Simulation summary

[r2SCAN] CaZnSi in P63/mmc, (11-20) surface, 10.4 Å film: average distance from each atom to its closest neighbor = 2.595 Å, extent of the slab's atomic coordinates along the surface normal = 8.634 Å, minimum nearest-neighbour distance = 2.318 Å
[PBEsol] Pt2B, (10-11) film, about 10 Å thick, with Au for the outermost Pt: average distance from each atom to its closest neighbor = 2.109 Å, geometric thickness (center to center of the outermost atoms) = 9.143 Å, distance from a substituted site to the nearest host atom in the film = 2.167 Å
[HSE06+D3] GaInS₂Se in Cmc2₁, free-standing 2D crystal, 2L: average distance from each atom to its closest neighbor = 2.351 Å, geometric thickness (center to center of the outermost atoms) = 17.33 Å, mean interlayer d-spacing = 9.942 Å
[r2SCAN] (110) CuPd₈ surface in I4/mmm, film thickness 5.8 Å: average distance from each atom to its closest neighbor = 2.677 Å, extent of the slab's atomic coordinates along the surface normal = 3.791 Å, minimum nearest-neighbour distance = 2.676 Å
[r2SCAN] FrNa2P in Pmmn, (100) surface, 5.0 Å film: average distance from each atom to its closest neighbor = 2.947 Å, extent of the slab's atomic coordinates along the surface normal = 2.770 Å, minimum nearest-neighbour distance = 2.773 Å
[r2SCAN+D3(BJ)] TiZrSe₂Te₂ in P2/m, free-standing 2D crystal, 2L: average distance from each atom to its closest neighbor = 2.663 Å, geometric thickness (center to center of the outermost atoms) = 10.09 Å, mean interlayer d-spacing = 6.512 Å
[HSE06] Rb2AgCl7 in C2/m, (010) surface, 6.9 Å film: average distance from each atom to its closest neighbor = 2.493 Å, extent of the slab's atomic coordinates along the surface normal = 6.533 Å, minimum nearest-neighbour distance = 2.280 Å
[PBEsol] Sr2SbBr, (001) film, about 10 Å thick ({100} on the underlying cubic axes), with Bi for the outermost Sb: average distance from each atom to its closest neighbor = 3.228 Å, geometric thickness (center to center of the outermost atoms) = 7.261 Å, distance from a substituted site to the nearest host atom in the film = 3.254 Å
[PBEsol] NiCuO₂, film with its surfaces parallel to the (100) planes, thickness ≈ 7 Å, indices referred to the ordered cell, Na substituted for the outermost Cu: average distance from each atom to its closest neighbor = 1.945 Å, geometric thickness (center to center of the outermost atoms) = 5.974 Å, distance from a substituted site to the nearest host atom in the film = 2.242 Å
[r2SCAN] (100) Al₂PdZr₂ surface in P4/mbm, film thickness 19.4 Å: average distance from each atom to its closest neighbor = 2.625 Å, extent of the slab's atomic coordinates along the surface normal = 18.35 Å, minimum nearest-neighbour distance = 2.457 Å
[PBEsol] (100) NiCo₂Ta surface in I4̄m2, film thickness 5.4 Å: average distance from each atom to its closest neighbor = 2.478 Å, extent of the slab's atomic coordinates along the surface normal = 3.643 Å, minimum nearest-neighbour distance = 2.461 Å
[r2SCAN] (100) Rh₃YP surface in I4mm, film thickness 5.9 Å: average distance from each atom to its closest neighbor = 2.354 Å, extent of the slab's atomic coordinates along the surface normal = 4.152 Å, minimum nearest-neighbour distance = 2.183 Å